| compound | symmetry | method | quadrupole coupling size (Pd) [MHz] | highest NQR line (Pd) [MHz] | field gradient Vzz (Al) [×10²¹ V/m²] | field gradient's asymmetry (Al) | quadrupole coupling size (Al) [MHz] | highest NQR line (Al) [MHz] |
|---|---|---|---|---|---|---|---|---|
| Zr3Pd3Al2 | P63/mcm | r2SCAN | 30.0 | 8.51 | 0.05 | 0.00 | 0.180 | 0.054 |